DFT-HSE06 gives B2CaO6Sn (#167) a lowest Γ-point phonon frequency excluding acoustic modes (imaginary reported as negative) of 60.96 cm^-1.
DFT-r2SCAN predicts that Zn3S2Se (P63mc) has an average volume per atom of 20.6 Å³ per atom.